Simulation summary

- V_O near the GeO<sub>2</sub>/Ge(001) interface, 0.6 Å into the amorphous GeO2 from interface 1, total charge 0, reaction: among the atoms of Ge-Ge + HCl, a step that breaks Ge-Ge and O-H and forms Ge-Cl, Ge-O, Ge-H and Ge-O: r2SCAN+rVV10 (remark: one path at one site in one model; may include a change elsewhere in the stack; not checked against measurements) initial-state energy, E<sub>IS</sub>, with the lone neutral site and HCl in the gas phase as the energy zero 0.41 eV, E<sub>FS</sub> − E(site⁰) − E(HCl, gas) -1.26 eV
- elementary step Ta(CH<sub>3</sub>OH)(CH<sub>3</sub>O)<sub>3</sub>N(ad) → Ta(CH<sub>3</sub>O)<sub>3</sub>N(ad) + CH<sub>3</sub>OH(ad) on ε-TaN(10-11) terminated by N atoms: optB88-vdW//rev-vdW-DF2 (remark: the same calculation in rev-vdW-DF2 missed its lab check) forward barrier E<sub>a</sub>,fwd, referenced to the adsorbed reactant 0.30 eV
- a-In–Ga–Zn–O with cation ratio In:Ga:Zn = 1:4:1, Ga atom (bonded to 6 O; 3.91 Å from the defect) at interstitial H (charge +1; as a hydroxyl; nearest metals Ga at 2.4 Å, In at 2.7 Å, Ga at 3.0 Å, Zn at 3.1 Å and Ga at 3.4 Å): DFT-r2SCAN (remark: such values missed their lab check; a learned potential made the glass) C_Q(⁷¹Ga) 17.2 MHz, η<sub>Q</sub> 0.70
- aqueous [Ga(NH2OH)3(H2O)3]³⁺, octahedral, singlet, ligand bound by 3 O on N, protonated at amine N ×3; ligand, in any protonation state: hydroxylamine: B3LYP-D4/C-PCM with no outer waters O–H bond length for the most positively charged H 0.973 angstrom, vibrational zero-point energy 551.1 kJ/mol, coordination number of Ga 6
- GaN, V<sub>N</sub>-As<sub>N</sub> associate, spin-polarized, total moment 0 μB at charge state +1 and 1 μB at charge state 0, not the lowest-energy structure but a metastable one at charge state +1: DD-r2SCAN trap level E<sub>t</sub> − E<sub>v</sub> (+/0) 2.82 eV, trap depth E<sub>c</sub> − E<sub>t</sub> (+/0) 0.87 eV
- bare Co(0001), Cl atom (bonded to 3 Co of the surface) of the adsorbed product of the step TiCl4 → TiCl3* + Cl*, coverage 1.19 per nm²: PBEsol ΔSCF on r2SCAN+rVV10 geometries (remark: not checked against measurements; the product may have lower forms) Cl 2p3/2 BE shift (after adding the work function of the surface without adsorbates, reference: Cl attached to Ti in TiCl<sub>4</sub> vapor) -2.23 eV
- non-crystalline In-Ga oxide of metal composition In:Ga = 1:1, O atom (neighbours Ga at 1.92 Å (which has 6 O), In at 2.03 Å (4 O), In at 2.20 Å (6 O); 3.03 Å from the defect) at an O vacancy (charge 0; the missing O was bonded to 1 In and 2 Ga; nearest metals In at 1.3 Å, Ga at 1.6 Å, In at 3.5 Å, Ga at 3.5 Å and Ga at 3.5 Å): LAK with a full core hole on r2SCAN geometries (remark: such values missed their lab check; a learned potential made the glass; includes a lasting rearrangement of the glass) oxygen K-edge absorption threshold shift ΔE relative to the same atom in the absence of the defect -1.28 eV, centre-of-gravity shift of the O K-edge absorption spectrum with respect to the same atom in the defect-free cell 0.08 eV
- Si, B<sub>Si</sub>-Au<sub>Si</sub> associate, total spin moment of 1 μB in the +1 charge state and 2 μB in the 0 charge state: DFT-HSE06 (remark: the spin is unsure; such energies were too low in their lab check) classical (Franck-Condon) emission energy for radiative electron capture at charge +1 0.79 eV, vertical absorption energy for exciting an electron from the defect at charge 0 to the conduction band 0.97 eV, vertical optical emission energy, defect to valence band, charge 0 before capture 0.17 eV, vertical photoionization energy for hole emission from charge state +1 0.35 eV
- Ta diffusion along the Σ7 (21-30)[0001] symmetric tilt grain boundary in hcp Ru: DFT-PBEsol (remark: the same calculation in r2SCAN missed its lab check) activation energy Q for diffusion parallel to [4-510], incl. any defect formation 4.37 eV
- amorphous In-Ga oxide (In:Ga = 1:5), O atom (neighbours Ga at 1.83 Å (which has 5 O), Ga at 2.00 Å (5 O), In at 2.08 Å (6 O); 2.41 Å from the defect) at interstitial H (charge -1; as H on metal; nearest metals Ga at 1.5 Å, Ga at 2.7 Å, Ga at 2.8 Å, Ga at 2.9 Å and Ga at 3.1 Å): DFT-r2SCAN (remark: such values missed their lab check; a learned potential made the glass; usually not the lowest form at this charge) ¹⁷O quadrupole coupling C_Q (eQV_zz/h) 6.24 MHz, η<sub>Q</sub> 0.24
- non-crystalline In-Ga oxide of metal composition In:Ga = 2:1, O atom (bonded to 4 In; 3.86 Å from the defect) at an O vacancy (charge 0; the missing O was bonded to 2 In and 1 Ga; nearest metals In at 1.9 Å, In at 2.1 Å, Ga at 2.2 Å, In at 3.6 Å and In at 3.6 Å): DFT-r2SCAN (remark: not checked against measurements; a learned potential made the glass; it may ionize in a larger cell; with the core hole its sign may differ) initial-state O 1s core-level shift (CLS) from the mean O binding energy in the defect-free film 0.21 eV, O 1s binding energy shift without final-state effects, relative to the same atom in the absence of the defect 0.05 eV
- bare Ge(100) p(2×2) surface with tilted dimers, O atom (bonded to C and Si, and to Ge of the surface) of intact adsorbed Si(OEt)4, coverage 0.78 × 10¹⁴ cm⁻²: PBEsol ΔSCF on r2SCAN+rVV10 geometries (remark: its lab check passed, but had no case like this) E<sub>B</sub>(O 1s) (adsorbate-free surface E<sub>vac</sub> = 0, calibrated to one experimental line) 537.92 eV
- an adlayer of atomic F on Al-terminated Ni2Al3(10-11), 1.21 nm² cell: rev-vdW-DF2 (remark: the surface itself rearranges; at best metastable in rev-vdW-DF2; may be far too high, as forms that rebuild the surface were set aside) electron work function at a surface coverage of 16.5 nm⁻² 5.26 eV, q<sub>Bader</sub> per adsorbate (average, 16.5 nm⁻²) -0.92 e
- AlN, V<sub>Al</sub>-Zn<sub>Al</sub> associate, total spin moment of 3 μB in the -1 charge state and 2 μB in the -2 charge state: DFT-r2SCAN (remark: the spin is unsure; the pair isn't bound at some charges; such values missed their lab check) full width at half maximum of the emission band at 0 K for electron capture at charge -1 0.47 eV, emission bandwidth at 0 K for hole capture by a center of charge -2 0.47 eV
- hydroxylated m-HfO<sub>2</sub>(-111) with 2.3 terminal and 2.3 bridging OH groups per nm², reaction O-H* + Mn(EtCp)2 → O-Mn(EtCp)* + EtCpH (first ligand exchange), surface cell area 1.31 nm²: HSE06-D3(BJ)//r2SCAN+rVV10 (remark: not checked against measurements; the gas's spin state is unsure) reaction energy from separated reactants to separated products -1.33 eV, reaction energy at the most stable site found, from separated reactants to separated products -1.47 eV, energy of reaction from isolated reactants to adsorbed products, before any product desorbs -1.93 eV
- NV<sub>2</sub> [P-31m, no. 162], titanium interstitial migration: DFT-r2SCAN (remark: not checked against measurements) energy cost of the true interstitial over the most stable form, where it replaces a host atom on its site 0.91 eV
- a shorted capacitor of wurtzite Al0.67Sc0.33N (0001) between Mo(110) electrodes, 8 cation planes thick, ordered alloy with zigzag chains of the rarer cation, bcc Mo strained to fit the film, abrupt single-domain model, with Ta in place of the metal of the electrode's first plane at its top interface, at the top electrode: PBEsol with a finer k-mesh on r2SCAN+rVV10 geometries (remark: the same calculation in r2SCAN+rVV10 missed its lab check; includes any change in the interface's bonding) n-type SBH difference between polarization states (away from minus toward the electrode) -0.63 eV
- amorphous Al<sub>2</sub>O<sub>3</sub> bearing 7.2 fluorine atoms per square nanometer, F atom (bonded to Al of the surface) of reacted CF2 (split into CF (on Al and O) and F (on Al)), coverage 0.90 × 10¹⁴ cm⁻²: HSE06 ΔSCF on r2SCAN+rVV10 geometries (remark: not checked against measurements; one small patch, and a learned potential made the glass; the surface is metastable, as it has a lower form; other products may be lower) F 1s core-level shift (CLS) from the line of F bound to C in gas-phase CF<sub>2</sub> -3.95 eV
- cubic SrTiO3 (Pm-3m) with Cl on 4.17% of the O sites (2.1×10²¹ cm⁻³), periodic array of neutral dopants, at the undoped r2SCAN lattice, no spin-orbit coupling: DFT-r2SCAN (remark: not checked against measurements; forms that distort the whole host were lower) rms electron–impurity matrix element times supercell volume at momentum transfer 0.80 Å⁻¹, 0.09 eV from the band edge 33 eV Å³
- non-crystalline In-Ga oxide of metal composition In:Ga = 1:2, O atom (bonded to 1 In and 2 Ga at 1.81 to 2.11 Å), quenched structure 6, no defects: HSE06 on r2SCAN geometries (remark: such values missed their lab check; a learned potential made the glass) ¹⁷O quadrupole coupling C_Q (eQV_zz/h) 5.78 MHz
- reaction Ir(C2H4)2(Cp)* → Ir(C2H4)(Cp)* + C2H4* on Ir(111) precovered with 1.9 (Cp) per nm², 1.61 nm² surface supercell: RPBE//rev-vdW-DF2 (remark: the layer has a lower arrangement that the search missed; the barrier may be too high, as the path starts above the reactants' lowest state; the reactant is unbound in this method, so this means little) forward barrier E<sub>a</sub>,fwd, referenced to the adsorbed reactant 2.20 eV
- a-In–Ga–Zn–O with cation ratio In:Ga:Zn = 2:3:1, O atom (bonded to 4 Ga; 2.62 Å from the defect) at an O vacancy holding two H (charge +2; as one H on metal and a hydroxyl; the missing O was bonded to 1 In, 2 Ga and 1 Zn; nearest metals Ga at 1.8 Å, Ga at 2.3 Å, In at 2.4 Å, Zn at 2.8 Å and Ga at 3.4 Å): LAK on r2SCAN geometries (remark: such values missed their lab check; a learned potential made the glass; the sign means little, as η is near 1) ¹⁷O quadrupole coupling C_Q (eQV_zz/h) -3.45 MHz
- Mo(110) (clean surface), surface Mo atom (bonded to 10 Mo, and to 2 C of the adsorbate; level with the adsorbate-free surface's top heavy atom; one of 2 alike) beside intact adsorbed HfCp(NMe2)3, coverage 0.89 × 10¹⁴ cm⁻²: r2SCAN on r2SCAN+rVV10 geometries (remark: partly dissociated, with a bond stretched by over 18%) net Bader charge of the molybdenum atom in the ground state 0.26 e, Bader charge of Mo with the core hole (hole charge included) -0.21 e
- silicon dangling bond back-bonded to three silicon atoms near the interface of HfSiO<sub>4</sub> with Si(001), 0.6 Å into the Si from interface 1, the upper (001) face of Si against HfSiO4, total charge 0, reaction: Si-H + HCl → Si-Cl + H2: RPBE + transition-state theory with a kT/h prefactor (remark: one path at one site in one model; not checked against measurements) log10 k<sub>f</sub> (k<sub>f</sub> in s⁻¹, ZPE-corrected) at 125 °C 9.6, log10 k<sub>f</sub> (k<sub>f</sub> in s⁻¹, ZPE-corrected) at 400 °C 11.2, log10 of the backward rate constant in s⁻¹, including ZPE correction, at 125 °C -1.9, log10 of the backward rate constant in s⁻¹, including ZPE correction, at 400 °C 4.4
- low-density amorphous InGaZnO<sub>4</sub> (5.24 g/cm³), O atom (neighbours Ga at 1.81 Å (which has 4 O), Ga at 1.86 Å (4 O), Zn at 2.00 Å (4 O)), pristine, quenched model 8, 1 eV broadening, energies calibrated against the measured ZnO peak: r2SCAN with half a core hole (remark: not checked against measurements; a learned potential made the glass) O K-edge absorption cross section at the 1st of 2 peaks 1.03 Mb, O K-edge XANES peak height (absolute cross section, 2nd of 2 peaks) 1.14 Mb
- (111) facet of In<sub>2</sub>O<sub>3</sub> in the bixbyite structure, hydroxylated to 3.4 bridging OH per nm², N atom (in C8H25HfN4; bonded to 2 C and Hf; one of 2 alike) of reacted Hf(NMe2)4 (turned into C8H25HfN4 (with H from the slab, on In and O)), coverage 0.56 × 10¹⁴ cm⁻²: r2SCAN on r2SCAN+rVV10 geometries (remark: other products may be lower) net Bader charge of the nitrogen atom in the ground state -1.28 e, Bader charge of N with the core hole (hole charge included) -1.19 e, Bader electron gain ΔN of the adsorbate in response to core ionization (overestimates the transferred charge) 0.19, range of initial-state N 1s core-level shifts among like atoms (max − min) 0.11 eV
- tetragonal O<sub>3</sub>SrTi, Ru<sub>Ti</sub> defect, total spin moment of 3 μB in the +1 charge state and 2 μB in the 0 charge state: DFT-r2SCAN (remark: depends on the cell's size; may include a distortion of the host itself; such barriers missed their lab check, and real ones can be far lower) nonradiative electron capture barrier in the Marcus approximation, charge state +1 before capture 0.00 eV, classical hole-capture energy barrier from the crossing of the configuration-coordinate curves, initial charge 0 0.18 eV, Marcus hole-capture barrier, q = 0 0.18 eV
- amorphous Si2N2O with 1.7 NH2, 3.4 OH and 3.4 NH per nm², Hf atom (bonded to 4 Cl, and to 2 N of the surface) of intact adsorbed HfCl4, coverage 0.85 per nm²: r2SCAN+rVV10 (remark: one small patch, and a learned potential made the glass; the surface is metastable, as it has a lower form) length of the shortest hafnium–chlorine bond 2.34 angstrom, maximum bond distance r<sub>max</sub>(Hf–Cl) 2.43 angstrom, closest Hf–N contact distance to the surface 2.38 angstrom, distance from Hf to the farthest surface N atom bonded to it 2.46 angstrom, vertical position with respect to the top non-H surface atom prior to adsorption 1.3 angstrom
- O-site C with added H close to the a-HfO<sub>2</sub>/a-InGa<sub>3</sub>Zn<sub>2</sub>O<sub>8</sub> interface, a-InGa<sub>3</sub>Zn<sub>2</sub>O<sub>8</sub> side of interface 1, d = 1.9 Å: DFT-r2SCAN (remark: one site in one model; includes a wider rearrangement of the stack; the passivant doesn't stay bonded at the defect; not checked against measurements) detachment energy of hydrogen as a free atom, with the charge state staying at +4 1.01 eV, detachment energy of hydrogen as a free atom, with the charge state staying at +2 1.07 eV
- clean GaP(110), reaction Zn (adatom) + Ga (top layer) → Zn (top layer) + Ga (adatom) (incorporation of an adatom), 1.25 nm² cell: r2SCAN+rVV10 (remark: its k-points omit Γ, so the gap may be too wide) highest occupied level of the slab (with Zn as an adatom, relative to vacuum) -5.40 eV, lowest unoccupied level of the slab (with Zn as an adatom, relative to vacuum) -3.72 eV, highest occupied level of the slab (with Zn in the top layer, and the Ga atom that it displaced as an adatom nearby, relative to vacuum) -5.49 eV, lowest unoccupied level of the slab (with Zn in the top layer, and the Ga atom that it displaced as an adatom nearby, relative to vacuum) -3.69 eV
- OH-terminated amorphous Ta<sub>2</sub>O<sub>5</sub> (4.7 OH nm⁻²), O atom (in C2H6AlO; bonded to H and Al) of the adsorbed product of the step O-AlEt2* + H2O → O-AlEt(OH)* + C2H6 (earlier: AlEt3 monomer binds at O-H and loses Et as C2H6), coverage 0.79 × 10¹⁴ cm⁻²: PBEsol ΔSCF on r2SCAN+rVV10 geometries (remark: not checked against measurements; one small patch, and a learned potential made the glass; the surface is metastable, as it has a lower form; the product may have lower forms) O 1s core-level shift with respect to O bound to 2 H atoms in gaseous H<sub>2</sub>O -4.76 eV
- reaction Ni(CH2CHCH2)(Cp)* → Ni(cyclo[CCHCHCHCH])(CH2CHCH2)* + H* on Ni/Si-terminated NiSi(010) (axes b < a < c): harmonic transition-state theory on optB88-vdW//rev-vdW-DF2 (remark: the same calculation in rev-vdW-DF2 missed its lab check on barriers; the barrier may be far too high, as the path may not begin at the reactant's lowest pose) log10 k<sub>fwd</sub> (s⁻¹) at 200 °C 1.8, log10 k<sub>fwd</sub> (s⁻¹) at 300 °C 3.8, log10 k<sub>fwd</sub> (s⁻¹) at 400 °C 5.3, log10 of the reaction probability per gas-surface collision at 300 °C 0.0